Calculated properties

| Formula | Space group | System | Method | Remark | Result |
|---|---|---|---|---|---|
| Ta-substituted anatase TiO2 (I41/amd) ([Ta] = 1.8×10²¹ cm⁻³, 6.25% of Ti sites) | - | periodic array of neutral dopants, at the undoped r2SCAN lattice, no spin-orbit coupling | r2SCAN meta-GGA | the same calculation in HSE06 missed its lab check | optical effective mass along c (undoped host with as many electrons in rigid bands) 13.7 m_e; optical effective mass perpendicular to c (undoped host with as many electrons in rigid bands) 0.760 m_e |
| reaction Ru(CH3C(O)CHC(CH2)O)(acac)2* → Ru(acac)2* + CH3C(O)CHC(CH2)O* on Al/Ru-terminated RuAl(110) | - | acac: acetylacetonate | harmonic transition-state theory on RPBE//rev-vdW-DF2 | a much lower path may exist; the saddle is mainly another motion than the bond's breaking | log10 of the forward rate constant in s⁻¹ (200 °C) -3.4; log10 of the forward rate constant in s⁻¹ (300 °C) -0.6; log10 of the forward rate constant in s⁻¹ (400 °C) 1.3; log10 of the backward rate constant in s⁻¹ (300 °C, per site at unit coverages) -3.0 |
| layered hexagonal GaN co-doped with 8.33 cat% Zn and 8.33 cat% Zr, held flat | - | clamped to the wurtzite phase's (0001) plane at -2% biaxial strain, one quasi-random Ga40Zn4Zr4N48 cell | r2SCAN meta-GGA | not checked against measurements | lattice constant a 3.166 Å; lattice constant c 5.339 Å |
| cubic BN (F-43m) with Si on 1.56% of the N sites (1.3×10²¹ cm⁻³) | - | periodic array of neutral dopants, at the undoped r2SCAN lattice, site symmetry 3m, no spin-orbit coupling | TASK on r²SCAN geometries | not checked against measurements; another form is close in energy, and other methods may prefer it | calculated mean energy of the second-lowest minority-spin Si p level in the gap (above the valence band edge) 2.81 eV; calculated bottom of the second-lowest minority-spin Si p level in the gap (above the valence band edge) 2.65 eV; calculated top of the second-lowest minority-spin Si p level in the gap (above the valence band edge) 3.03 eV; filling of the second-lowest minority-spin Si p level in the gap 0.0 %; share on Si of the second-lowest minority-spin Si p level in the gap 27 % |
| transfer of one hydrogen atom from Ni(CH2CHCH2)2* to the surface, leaving Ni(CH2CHCH2)(CH2CHCH)*, on Ni/Si-terminated NiSi(111) at an initial coverage of 7.8 Ni* per nm² | - | 1.16 nm² cell | harmonic transition-state theory on RPBE//rev-vdW-DF2 | the barrier may be far too high, as the path may not begin at the reactant's lowest pose; a lower path, on which other bonds change too, may exist; may be too fast, as any rise to the separated fragments isn't counted | log10 of the reaction probability per collision from the gas (300 °C) 0.0 |
| hydroxylated α-cristobalite SiO2(101) (single silanols, 4.9 OH/nm²) | - | band of the antisymmetric N-C stretch of CH2 bonded to C and N (mixed with the rock of CH3 bonded to C; one mode per cell) at the reacting site after the step O-H* + SiMe3(NEt2) → O-SiMe2(NEt2)* + CH4, 1.6 nm² cell | r²SCAN+rVV10 | not checked against measurements; the product may have lower forms | infrared intensity (per cell, field normal to the surface) 1.0 km/mol |
| 4H-SiC | - | P-B pair (P_Si–B_Si), 4H polytype, charge 0, Cs symmetry, local vibrational mode: the 2nd highest of 3 found about its light atoms, in a phonon gap | r2SCAN meta-GGA | its lab check passed, but had no case like this; the defect has a further local mode, which wasn't calculated | isotope shift of the harmonic wavenumber (¹⁰B in place of ¹¹B at the defect's B) 7.2 cm-1 |
| EtOH adsorbed on bare rutile GeO2(110) | - | coverage 0.93 per nm², intact | rev-vdW-DF2//r²SCAN+rVV10 | depends on the slab's thickness | adsorption energy (negative if bound) -1.60 eV |
| α-Al2O3 | R-3c | Ca on Al's site next to Ge on Al's site, charge -1, spin 1/2, about C3 symmetry, nucleus: O with 2 Al at 1.82 to 1.84 Å, 1 Ge at 2.02 Å and 1 Ca at 2.29 Å, 2.02 Å from the atom with the most spin, mean of 3 alike | HSE06 hybrid DFT | this charge is never the stable one | net p spin on the atom (in its PAW sphere) 0.048 electrons |
| amorphous InGaZnO4 with 6.9 OH per nm² | - | band of the O-H stretch of hydrogen-bonded OH bonded to Ga and In (one mode per cell) at the reacting site before the step O-ZrCl3* + H2O → O-ZrCl2(OH)* + HCl (earlier: ZrCl4 binds at O-H and loses Cl as HCl), 1.2 nm² cell | r²SCAN+rVV10 | not checked against measurements; one small patch, and a learned potential made the glass; other bonds also changed, which the equation doesn't show | infrared intensity (per cell, field normal to the surface) 13 km/mol |
| non-crystalline In-Ga oxide of metal composition In:Ga = 2:1 | - | O atom (of a hydroxyl; neighbours Ga at 1.90 Å (which has 5 O), In at 2.19 Å (5 O); H at 0.981 Å; 0.98 Å from the defect) at interstitial H (charge -1; as a hydroxyl; nearest metals Ga at 2.3 Å, Ga at 2.4 Å, In at 2.6 Å, In at 2.8 Å and Ga at 3.0 Å) | r²SCAN ΔSCF | a learned potential made the glass; it may ionize in a larger cell; metals trap two of the electrons, and in HSE06 such forms are almost never as stable as charge +1; includes a lasting rearrangement of the glass; without the cell's charged background, about 0.2 eV higher per unit of positive charge | core-level O 1s binding-energy shift (relative to its element's mean in the defect-free film) 0.30 eV |
| non-crystalline In-Ga oxide of metal composition In:Ga = 1:5 | - | O atom (bonded to 1 In and 2 Ga at 1.86 to 2.09 Å), defect-free, quenched sample 4 | r²SCAN with semicore states | such values missed their lab check; a learned potential made the glass | quadrupole coupling C_Q of ¹⁷O 5.15 MHz |
| the reaction Ir(acac)(CO)2* → Ir(acac)(CO)* + CO* on Ir(111) precovered with 5.6 CO per nm² | - | 1.61 nm² cell, acac: acetylacetonate | rev-vdW-DF2 | - | Ir-C distance in the transition state (breaking bond) 3.09 Å; magnitude of the transition state's imaginary frequency (rigid slab) 50 cm-1; net Bader charge on the adsorbate in the transition state 0.03 e; zero-point correction to the forward barrier -0.03 eV |
| amorphous-phase SnO2 | - | reaction Sn-O + HBr → Sn-Br + H-O of one molecule with one Sn-O bond, at one 2.17 Å bond picked as typical, with the attacked Sn bonded to 6 O, and the leaving O to 3 Sn at angles of 101° and 106° to the bond, before the molecule comes | r²SCAN+rVV10 | a learned potential made the glass | Bader charge of the attacked Sn 2.55 e; Bader charge of the leaving O -1.28 e |
| bare In0.5Ga0.5As(110) | - | surface As atom (bonded to 2 In, and to O of the adsorbate; 0.2 Å above the adsorbate-free surface's top heavy atom) beside adsorbed atomic O, coverage 0.69 per nm² | PBEsol ΔSCF on r²SCAN+rVV10 geometries | its lab check passed, but had no case like this; the alloy is an ordered stand-in; a bond of the surface opens | core-level As 3d5/2 binding-energy shift (relative to the substrate's own line) 0.59 eV |
| gas-phase ligand exchange Pt(CH3)3Cp + Al(CH3)3 → Pt(CH3)4 + Al(CH3)2Cp | - | - | PBE0-D3(BJ)//ωB97X-D3(BJ) | not checked against measurements; the saddle lies below the separated products | activation enthalpy at 298 K (from separated reactants, singlet path) 43.5 kJ/mol |
| amorphous Ga-Zn oxide (Ga:Zn = 1:2) | - | O atom (bonded to 1 Ga and 3 Zn; 2.62 Å from the defect) at an O vacancy holding one H (charge -1; as H on metal; the missing O was bonded to 1 Ga and 2 Zn; nearest metals Zn at 1.5 Å, Ga at 1.6 Å, Zn at 1.9 Å, Ga at 3.2 Å and Zn at 3.2 Å) | LAK on r²SCAN geometries | such values missed their lab check; a learned potential made the glass; metals trap two of the electrons, and in HSE06 such forms are almost never as stable as charge +1 | quadrupole coupling C_Q of ¹⁷O -2.15 MHz |
| Si(001)-2×1 surface without adsorbates | - | band of the Ge-H stretch of GeH bonded to three Si (one mode per cell) at the reacting site after the step SnH4(g) → SnH3* + H* (at neighbouring atoms of two dimers in one row (bare Ge and bare Ge)), 2.4 nm² cell | DFT (PBEsol) | the product may have lower forms | mean length of the stretching bonds 1.551 Å |
| splitting of chemisorbed CH3CH(CH3)NCHCH into adsorbed CH3C(CH3)NCHCH and a hydrogen adatom on Al-terminated NiAl(100) | - | - | harmonic transition-state theory on optB88-vdW//rev-vdW-DF2 | the same calculation in rev-vdW-DF2 missed its lab check on barriers | log10 of the forward rate constant in s⁻¹ (200 °C) 4.8; log10 of the forward rate constant in s⁻¹ (300 °C) 6.1; log10 of the forward rate constant in s⁻¹ (400 °C) 7.0; log10 of the backward rate constant in s⁻¹ (300 °C, per site at unit coverages) 6.7 |
| an extra Ni atom in amorphous GeO2 | - | mean over cells' lowest sites | r2SCAN meta-GGA | not checked against measurements; a learned potential made the glass; charge or spin leaves the guest in some cells; an electronic state is unsure; inside a band | transition level above valence band (+3/+2) -0.77 eV |
| P21/c Hf0.5Zr0.5O2 with N substituting on 3.12% of anion sites, charge-balanced by O vacancies at 1.56% site concentration | - | clamped to the polar phase's (111) plane at -2% biaxial strain, in its own lowest orientation, one quasi-random Hf16Zr16O61N2 cell | r²SCAN+rVV10 | the monoclinic phase is strongly distorted | effective coordination number of Hf 6.4; mean bond length of Hf 2.113 Å; effective coordination number of Zr 6.3; mean bond length of Zr 2.127 Å; effective coordination number of O 3.3; mean bond length of O 2.123 Å |
| Pt_4 on hydroxylated monoclinic HfO2(-111), terminal OH density 2.3 nm⁻², bridging OH density 2.3 nm⁻² | - | lowest form found, unreacted with the surface | rev-vdW-DF2 | the same calculation in r2SCAN+rVV10 missed its lab check; the program warned about an electronic state | binding energy per atom against free atoms (positive if bound) 4.14 eV |
| Cl adsorbed at the Ni termination of δ-Ni2Si(100) (b < a < c axis convention) in the presence of 13.4 pre-adsorbed Si per nm² | - | 1.05 nm² cell | RPBE//rev-vdW-DF2 | the same calculation in rev-vdW-DF2 missed its lab check on clean surfaces; the surface itself rearranges | adsorption energy (negative if bound) -3.53 eV; change in adsorption energy from the clean surface (positive if weaker) -0.45 eV |
| tetragonal (P42/nmc) HfO2:Al,H with Al at a cation-site fraction of 3.12% and H at an anion-site fraction of 1.56% | - | stress-free, one quasi-random Hf31AlO63H cell | r2SCAN meta-GGA | the same calculation in r2SCAN+rVV10 missed its lab check; the tetragonal cell is distorted, and is tetragonal only on average | mean static permittivity (at fixed strain) 28.4; lowest principal static permittivity (at fixed strain) 17.4; middle principal static permittivity (at fixed strain) 31.8; highest principal static permittivity (at fixed strain) 35.9 |